DFT results

DFT (PBE) predicts that ordered Ga0.5Al0.5Sb in No. 12 (-1% (001) biaxial strain) (remark: doubtful) has an energy difference ΔE with respect to the unstrained lattice of 1.926 meV per atom. DFT (PBE) gives cubic perovskite BTO (+2% (001) biaxial strain) an energy difference ΔE with respect to the unstrained lattice of 9.024 meV per atom and an average in-plane stress (tensile positive) of 5.529 GPa. PET-OMat-S (machine-learned potential) predicts that ZnCd2MgS4 in No. 156 (under uniaxial strain of +1% in the [1-100] direction) has an energy difference ΔE with respect to the unstrained lattice of 0.417 meV per atom and a uniaxial stress σ (positive in tension) of 0.550 GPa. DFT (PBEsol) predicts that HfNiGe in F-43m (-2% biaxial strain in the (001) plane) has an energy difference ΔE with respect to the unstrained lattice of 12.83 meV per atom and an average in-plane stress (tensile positive) of -6.469 GPa. PET-MAD-S 1.6 (machine-learned potential) predicts that Au3Li in No. 139 (+1.5% (001) biaxial strain) has an energy difference ΔE with respect to the unstrained lattice of 1.980 meV per atom and an average in-plane stress (tensile positive) of 1.145 GPa. GFN1-xTB (tight binding) gives Al2GaBP4 in No. 6 (+2% (001) biaxial strain) an energy difference ΔE with respect to the unstrained lattice of 5.634 meV per atom and an average in-plane stress (tensile positive) of 2.303 GPa. PET-OMat-S (machine-learned potential) predicts that Cd4SSe2Te in No. 156 (+1% (0001) biaxial strain) has an energy difference ΔE with respect to the unstrained lattice of 1.459 meV per atom and an average in-plane stress (tensile positive) of 0.722 GPa. DFT-LDA gives ordered Ga0.2Al0.8As in No. 160 (under uniaxial strain of +1.2% in the [0001] direction) an energy difference ΔE with respect to the unstrained lattice of 1.355 meV per atom and a uniaxial stress σ (positive in tension) of 1.600 GPa. EAM (force field) predicts that Fe2CoNi in P4/mmm (-2% biaxial strain in the (001) plane) has an energy difference ΔE with respect to the unstrained lattice of 2.247 meV per atom and an average in-plane stress (tensile positive) of -1.510 GPa. GFN1-xTB (tight binding) gives alpha-Ti in P63/mmc (-1.6% biaxial strain in the (10-10) plane) an energy difference ΔE with respect to the unstrained lattice of 6.304 meV per atom and an average in-plane stress (tensile positive) of -4.011 GPa. PET-OMat-S (machine-learned potential) gives ScLiSTe in No. 25 (-2% (001) biaxial strain) an energy difference ΔE with respect to the unstrained lattice of 6.973 meV per atom and an average in-plane stress (tensile positive) of -2.459 GPa. DFT (PBEsol) gives LaYAl2O6 in I-42m (+1% uniaxial strain along [001]) an energy difference ΔE with respect to the unstrained lattice of 0.898 meV per atom and a uniaxial stress σ (positive in tension) of 2.916 GPa. MACE-MPA-0 (machine-learned potential) gives VWO4 in No. 65 (-0.5% (010) biaxial strain) (remark: doubtful: it relaxed to a cell whose proportions differ from the given one's by over 8%) an energy difference ΔE with respect to the unstrained lattice of 0.795 meV per atom and an average in-plane stress (tensile positive) of -2.235 GPa. Stillinger-Weber (force field) predicts that Zn2Cd2S3Se in No. 156 (under uniaxial strain of +1.5% in the [0001] direction) has an energy difference ΔE with respect to the unstrained lattice of 1.801 meV per atom and a uniaxial stress σ (positive in tension) of 1.695 GPa. r2SCAN meta-GGA gives Au9InSn2 in P2 (+1.2% biaxial strain in the (001) plane) (remark: doubtful) an energy difference ΔE with respect to the unstrained lattice of 1.876 meV per atom. SevenNet-l3i5 (machine-learned potential) gives SnFeRu2 in No. 225 (+2.4% biaxial strain in (001), no Poisson relaxation) an energy difference ΔE with respect to the unstrained lattice of 20.43 meV per atom and an average in-plane stress (tensile positive) of 8.114 GPa.